## O vacancy in a stack of amorphous HfO2 sandwiched between TiN(001) electrodes, mixed Hf/Ti site (2 Hf, 1 Ti), 2.0 Å from the electrode's outermost plane at interface 1, 8.6×10¹³ cm⁻²
HSE results
remark: one site in one model
Bader charge transfer from defect to electrode, in electrons gained by the electrode: 0.61

## Nb_Al substitution in the Mo(110)/amorphous Al2O3/Mo(110) sandwich containing 6.2 extra O per nm², 2.1 Å off the electrode's outermost plane at interface 1, site: 5 O, 8.9×10¹³ per cm²
r²SCAN results
remark: one site in one model
Bader charge transfer from defect to electrode, in electrons gained by the electrode: 0.26
Nb–O bond length, the shortest bond of the Nb atom: 2.02 angstrom
niobium Bader charge: 2.04 e

## N_i in an m-HfO2(010) stack with W(110) electrodes on both sides, at interface 1, 1.3 Å away from the last atomic plane of the electrode, 9.4×10¹³ cm⁻²
HSE results
remark: one site in one model
Bader charge transfer from defect to electrode, in electrons gained by the electrode: -1.30
nitrogen Bader charge: -1.61 e

## O interstitial in a TiN(001)/monoclinic ZrO2(010)/TiN(001) stack containing 5.5 additional O per nm², at interface 1, 2.5 Å away from the last atomic plane of the electrode, 9.2×10¹³ cm⁻²
LAK results
remark: one site in one model
Bader charge transfer from defect to electrode, in electrons gained by the electrode: -0.92
oxygen Bader charge: -1.15 e